DFT results

NiAl (110) surface, bare before adsorption, with 17.3 × 10¹⁴ F atoms/cm² adsorbed, reaction F(g) → F(surface), 0.92 nm² cell
functional: r2SCAN+rVV10
remark: this method missed its lab check; a rebuilt layer, which a real surface needn't reach
average ΔE of reaction over the coverage range from zero to the present coverage: -5.32 eV

one Fe atom on free-standing monolayer 1H-WS2 with O in place of one S of the upper face, at the transition state for passing through
functional: r2SCAN+rVV10
height above the mid-plane of the sheet: -0.02 Å
net Bader charge of Fe: 0.55 e
atomic moment of iron by Hirshfeld analysis: 1.75 μ_B
total magnetisation: 2 μ_B
nearest-neighbour Fe–O distance: 2.12 Å
nearest-neighbour Fe–W distance: 2.22 Å

monoclinic ZrO2, Cl(O) defect, charge 0, spin 1/2, on the O site with 3 Zr at a mean 2.09 Å, about C1 symmetry, nucleus: Zr with 7 O at 2.06 to 2.30 Å, 5.58 Å from the atom with the most spin
functional: r2SCAN on HSE06 geometries
atomic spin population (Voronoi partitioning): 0.006 electrons

clean Ge-terminated Si(001)-(2×1), reaction SiH2Cl2(g) → SiHCl2* + H* (dissociative adsorption) at the two atoms of one dimer (bare Ge and bare Ge), 2.36 nm² cell
functional: transition-state theory on HSE06-D3(BJ)//r2SCAN+rVV10
remark: r2SCAN+rVV10 missed its lab check on barriers
log₁₀ of the rate of crossing the barrier from the gas, per free site, in s⁻¹, at p = 1 Torr and T = 400 °C: 0.9
log₁₀ of the rate of crossing the barrier from the gas, per free site, in s⁻¹, at p = 1 Torr and T = 600 °C: 1.1
log₁₀ of the rate of crossing the barrier from the gas, per free site, in s⁻¹, at p = 1 Torr and T = 800 °C: 1.3
log₁₀ of the rate of crossing the barrier from the gas, per free site, in s⁻¹, at p = 1 Torr and T = 1000 °C: 1.4
log10 of the rate constant in s⁻¹ from the adsorbed state at 400 °C: 7.5
log10 of the rate constant in s⁻¹ from the adsorbed state at 600 °C: 8.5

B-Nb2O5 (No. 15), S(O) defect, on the 8f site with 2 Nb neighbours at a mean 1.94 Å
functional: r2SCAN with HSE06 band edges
remark: such peaks were too low in GaN
E_em (radiative h⁺ capture, initial charge +4): 0.77 eV

regular O atom near the interface of amorphous Al2O3 on β-Ga2O3(-201), 3.4 Å into the amorphous Al2O3 from interface 2, total charge +1, reaction: O-H → H on another O, sought towards the channel's middle
functional: r2SCAN + harmonic transition-state theory
remark: one path at one site in one model; only H's modes are counted; no tunnelling; not checked against measurements
forward-rate isotope ratio, H over D, at T = 125 °C: 3.8
forward-rate isotope ratio, H over D, at T = 400 °C: 2.4

single calcium adatom on suspended monolayer GaSe without defects
functional: HSE06+rVV10 on r2SCAN+rVV10 geometries
remark: not checked against measurements
through-sheet diffusion barrier from where the atom lands: 1.37 eV

a-SiO2 with an OH site density of 4.1 sites/nm², reaction [C4H9O3P]H* + Ru(EtCp)(dmpd) → [C4H9O3P]Ru(EtCp)* + Hdmpd (Ru(EtCp)(dmpd) = (2,4-dimethylpentadienyl)(ethylcyclopentadienyl)ruthenium) at a full inhibitor layer of butylphosphonic acid (bound by BuPO3H2 + OH* → PC4H10O3* + H2O; 3.4 per nm²), 1.45 nm² cell
functional: optB88-vdW//r2SCAN+rVV10
remark: not checked against measurements; a higher saddle may lie on the way; an unconfirmed saddle; one patch of a glass that a learned potential made; the slab has a lower form
transition-state energy relative to the separated reactants: 0.43 eV
activation barrier from the adsorbed state: 1.61 eV

free-standing (101) slab of tetragonal (P42/nmc) HfO2 with 3 cation layers, indexed on a 3.6 × 3.6 × 5.2 Å cell, with 4 H2O taken up on each face per 45 Å² cell
functional: one-shot HSE06 on r2SCAN+rVV10 orbitals and geometries
remark: not checked against measurements; it may have no barrier to the lower form; sensitive to the arrangement of H; only metastable
shift in bulk-based ionization potential from the bare-slab value (averaged over both surfaces): -1.96 eV

a-MoO3 surface (4.1 OH nm⁻²) representing the native oxide of molybdenum, reaction OH* + BuSH → SBu* + H2O (BuSH = butanethiol), 1.46 nm² cell, gas at 10 Pa
functional: transition-state theory on rev-vdW-DF2//r2SCAN+rVV10
remark: this method missed its lab check on sticking probabilities; one patch of a glass that a learned potential made; with estimated vibrations
log10 of the first-order rate constant for reaction of the adsorbed species, in s⁻¹, at 250 °C: 5.0

amorphous mixed oxide of indium, gallium and zinc in the atomic proportions 3:1:2, In atom (bonded to 5 O; 2.37 Å from the defect) at interstitial H (charge +1; as a hydroxyl; nearest metals In at 2.4 Å, In at 2.6 Å, In at 2.8 Å, In at 2.9 Å and In at 3.4 Å)
functional: HSE06 on r2SCAN geometries
remark: such values missed their lab check, which had only other elements; a learned potential made the glass
C_Q (e²qQ/h) of ¹¹⁵In: -175 MHz

Ge-doped Cu Σ5 (310)[001] symmetric tilt grain boundary (fcc), one solute atom per 0.81 nm²
functional: RPBE
remark: only its sign in r2SCAN was checked against measurements
Rice-Wang embrittlement energy per solute atom, signed negative for embrittlers and positive for cohesion enhancers, solute at its lowest-energy site on either fracture surface: -0.44 eV

monoclinic CuAl (No. 12), W(Cu) defect, the 4i Cu site whose nearest neighbor is Al at 2.49 Å, cell with β = 125°
functional: DFT (r2SCAN)
remark: not checked against measurements
formation energy relative to the most stable W site in the extreme Cu-rich limit, where a native defect has zero formation energy: 0.00 eV
formation energy relative to the most stable W site in the extreme Al-rich limit, where a native defect has zero formation energy: 0.00 eV
ΔE_f relative to the most stable W site (midpoint chemical potentials): 0.00 eV

amorphous In-Zn mixed oxide with a molar In-to-Zn ratio of 1:1, In atom (with a share of the trapped electrons; neighbours O at 2.17, 2.20, 2.21, 2.21 and 2.37 Å; nearest metal In at 2.87 Å; 4.89 Å from the defect) at interstitial H (charge -1; as a hydroxyl; nearest metals Zn at 2.5 Å, Zn at 2.6 Å, Zn at 2.7 Å, In at 2.8 Å and Zn at 3.0 Å)
functional: DFT (r2SCAN)
remark: such values missed their lab check, which had only other elements; a learned potential made the glass; it may ionize in a larger cell; metals trap two of the electrons, and in HSE06 such forms are almost never as stable as charge +1; includes a lasting rearrangement of the glass
C_Q (e²qQ/h) of ¹¹⁵In: 185 MHz
quadrupolar asymmetry parameter η_Q: 0.24

gas-phase reaction Mo(acac)3 → Mo(acac)2 + acac, acac: acetylacetonato
functional: ωB97M(2)//PBE0-D3(BJ)
remark: not checked against measurements
bond-breaking enthalpy at 298 K: 407.4 kJ/mol

a-InGaZnO4 cooled at a rate of 3 × 10¹² K/s, Zn atom (bonded to 4 O at 1.86 to 2.12 Å), defect-free, quenched sample 1
functional: HSE06 on r2SCAN geometries
remark: such values missed their lab check; a learned potential made the glass
zinc-67 quadrupolar coupling C_Q: 33.2 MHz

amorphous In-Ga mixed oxide with a molar In-to-Ga ratio of 1:5, O atom (neighbours Ga at 1.83 Å (which has 3 O), Ga at 1.91 Å (5 O), Ga at 1.93 Å (5 O); 2.63 Å from the defect) at an O vacancy (charge +1; the missing O was bonded to 4 Ga; nearest metals Ga at 1.9 Å, Ga at 2.2 Å, Ga at 2.3 Å, Ga at 2.4 Å and Ga at 3.5 Å)
functional: HSE06 on r2SCAN geometries
remark: not checked against measurements; a learned potential made the glass; it may ionize in a larger cell; this form is never the stable one in HSE06
¹⁷O isotropic hyperfine coupling constant: -81.0 MHz
smallest-magnitude principal value of the ¹⁷O hyperfine tensor: -71.0 MHz
intermediate-magnitude principal value of the ¹⁷O hyperfine tensor: -72.0 MHz
principal value of A(¹⁷O) with the largest magnitude: -101 MHz

bare Pt(111), reaction [C5H6O2]H* + MoCl5 → [C5H6O2]MoCl4* + HCl at a full inhibitor layer of acetylacetone (enol) (bound by Hacac → C5H7O2* + ½ H2; 2.4 per nm²), 1.67 nm² cell, gas at 10 Pa
functional: transition-state theory on r2SCAN+rVV10
remark: not checked against measurements; with estimated vibrations
Arrhenius activation energy E_a with the adsorbed state as initial state, T = 400 °C: 0.84 eV
log10 A (s⁻¹), reaction from the adsorbed state, 400 °C: 13.2
log10 of the first-order rate constant for reaction of the adsorbed species, in s⁻¹, at 400 °C: 6.9
lg(k_rev/s⁻¹), T = 400 °C: 10.2
Arrhenius activation energy for product desorption into the gas phase at 400 °C: 0.37 eV
log10 of the prefactor of desorption of the gaseous product in s⁻¹ at 400 °C: 15.6

amorphous mixed oxide of indium, gallium and zinc in the atomic proportions 3:1:1, H atom (neighbours In at 1.91 Å (which has 5 O), In at 1.98 Å (5 O), In at 2.38 Å (5 O); nearest O at 2.73 and 2.79 Å) at an O vacancy holding one H (charge +1; as H on metal; the missing O was bonded to 3 In; nearest metals In at 2.0 Å, In at 2.1 Å, In at 2.2 Å, In at 3.2 Å and Ga at 3.6 Å)
functional: HSE06 on r2SCAN geometries
remark: such values missed their lab check, which had only other elements; a learned potential made the glass
²H NMR quadrupolar coupling parameter C_Q: 0.046 MHz
quadrupolar asymmetry parameter η_Q: 0.70

hydrogenated amorphous silicon nitride (SiN:H) with 20% H (modelled as Si44N62H26), one CH4 molecule, at one cell's bottleneck, in a ring of 6 Si and 6 N atoms, centred 1.77 Å from the nearest atom of the undisturbed glass, closest contact H to H 1.62 Å
functional: r2SCAN on r2SCAN+rVV10 geometries
remark: not checked against measurements; the glass is a bond-switching model
permeation barrier (highest point on the lowest-barrier path through the glass, relative to the free gas): 4.12 eV
migration barrier from the lowest-energy site to the highest saddle point on the most favorable path through the glass: 3.40 eV

mono-H-terminated Si(111), one H per top-layer Si, etch step (*Si)SiCl3 + HCl(g) → *SiH + SiCl4(g) (HCl breaking the last Si-Si back bond; once the site has reacted with 2 HCl), 1.15 nm² cell
functional: ωB97M-V//r2SCAN+rVV10 with a CCSD(T) cluster correction
remark: not checked against measurements; a better way to the gas may need less; other bonds change too; the product probably lies well above its usual form
energy change on desorption of the gaseous product: 0.40 eV

wurtzite GaN with In on 8.33% of the cation sites, (0001) film at 0% biaxial strain, one quasi-random Ga44In4N48 cell
functional: r2SCAN+rVV10
remark: not checked against measurements
electromechanical coupling coefficient k_t²: 1.9 %

cubic Y2O3, N(O) defect, charge +2, spin 1/2, about C1 symmetry
functional: hybrid DFT (HSE06)
summed spin population Σρ(N): 0.70 electrons
summed spin population Σρ(O): 0.26 electrons
summed spin population Σρ(Y): 0.04 electrons

Ni in place of one Si atom 0.6 Å below the Si-terminated C54-TiSi2(111) surface, axes a < b < c, Ni relaxes off the site
functional: r2SCAN+rVV10 on rescaled rev-vdW-DF2 geometries
remark: the same calculation in rev-vdW-DF2 missed its lab check on pure metals; the clean surface is partly reconstructed
substitutional defect formation energy E_f (μ_Ni from ferromagnetic bulk Ni, μ_Si from bulk Si): 0.30 eV
solute segregation energy (zero at the corresponding site 4.4 Å deep, negative where this site is more stable): -0.41 eV